DFT results

When the magnesium–zinc complex (Mg_{Al}–Zn_{Al}) in wurtzite AlN (P63mc) (ground-state structure at each charge state q) is calculated with DD-r2SCAN (remark: not checked against measurements), the minimum principal component of the elastic dipole tensor for q = 0 (positive = expansive) is 9.0 eV, the median of the three elastic dipole tensor eigenvalues for the defect with charge 0 (positive when the crystal tends to expand) is 12.4 eV and the largest principal value of the elastic dipole tensor in charge state 0 (positive for lattice expansion) is 17.2 eV.
We ran HSE06 on S on O's site in alpha-Al2O3 (R-3c) (charge +4, S relaxed off the site, like an interstitial beside a vacancy) and found that its interatomic distance from S to each of its 2 nearest O among the neighbours of S and of its original site is 1.60 angstrom, its S–O stretching force constant for the 2 nearest O atoms among the neighbors of S and of its initial site is 24.5 eV/Å², its shortest S–Al distance among the neighbors of S and of its initial site is 2.18 angstrom, its S–Al stretching force constant for the nearest Al among the neighbors of S and of its initial site is 12.8 eV/Å², its d(S–Al) for the 2nd closest Al neighboring S or its starting site is 2.38 angstrom and its S–Al stretching force constant for the 2nd nearest Al atom among the neighbors of S and of its initial site is 5.8 eV/Å².
When the etch step *RuO3 + *F → RuO3F(g) (the Ru is an adatom, and takes F from the terrace) on Ru(10-10) with 1.1×10¹⁴ cm⁻² F adsorbed on the terrace (cell area 0.92 nm²) is calculated with r2SCAN+rVV10 (remark: not checked against measurements; its electronic state is in doubt; r2SCAN+rVV10's magnetism here may be an artefact; the open-shell product is less sure), the energy of the desorbed gaseous product relative to its adsorbed state is 7.67 eV.
We ran HSE06 on r2SCAN geometries on an O atom (bonded to 2 In and 1 Ga at 1.80 to 2.23 Å) in amorphous In-Ga mixed oxide with a molar In-to-Ga ratio of 2:1 (melt-quench model no. 4, without defects) (remark: such values missed their lab check; a learned potential made the glass) and found that its ¹⁷O quadrupolar coupling constant C_Q is -5.28 MHz.
When the ligand transfer O* + SO2Cl2 → O-SO2Cl* + Cl*, which hands Cl to a top Co atom (originally bonded to 5 O) on CoO (100) surface, no adsorbates (cell area 1.42 nm²) is calculated with HSE06-D3(BJ)//r2SCAN+rVV10 (remark: not checked against measurements; includes a rearrangement of the surface), the ΔE_rxn (separated reactants → product) is -2.07 eV.
We ran PBEsol on rescaled r2SCAN geometries on a free-standing 0.71 nm thick (0001) film of WC (P-6m2) (5 atomic layers, both faces W-terminated, with 6.8 H atoms/nm² adsorbed in an ordered layer on the top face, 300 K, current along [11-20]) (remark: not checked against measurements) and found that its G_ball/W is 6.33 G₀/nm, its ballistic electrical conductance divided by cross-section area is 0.694 ×10¹⁵ S/m², its per-area ballistic conductance ratio (G/A)/(G/A)_bulk is 2.29, its CRTA conductivity divided by the bulk value at identical τ is 1.78 and its ballistic conductance relative to the clean film along the same crystal direction is 1.10.
When Li on Zn's site next to W on In's site in InGaZnO4 (P2/m) (Ga and Zn ordered in rows, charge +1, spin 1/2, on the In site with 6 O at a mean 2.19 Å, about C1 symmetry) is calculated with HSE06 (remark: sensitive to the k-mesh), the total net spin on gallium atoms is 0.01 electrons, the total net spin on indium atoms is 0.03 electrons, the total net spin on lithium atoms is 0.00 electrons, the total net spin on oxygen atoms is 0.19 electrons, the total net spin on tungsten atoms is 0.77 electrons and the total net spin on zinc atoms is 0.00 electrons.
We ran HSE06 on r2SCAN geometries on an H atom (neighbours Ga at 1.65 Å (which has 4 O), In at 2.38 Å (3 O); nearest O at 2.71 and 2.73 Å) at an O vacancy holding one H (charge 0; as H on metal; the missing O was bonded to 2 In and 1 Ga; nearest metals Ga at 1.8 Å, In at 2.4 Å, In at 2.5 Å, Ga at 3.1 Å and Zn at 3.2 Å) in a-In–Ga–Zn–O with cation ratio In:Ga:Zn = 3:1:2 (remark: not checked against measurements; a learned potential made the glass; it may ionize in a larger cell; this form is never the stable one in HSE06) and found that its A_iso(¹H) is 90 MHz, its smallest-magnitude eigenvalue of the ¹H hyperfine matrix is 84.0 MHz, its principal value of A(¹H) with the second-largest magnitude is 86.0 MHz and its principal ¹H hyperfine coupling constant of greatest magnitude is 99.0 MHz.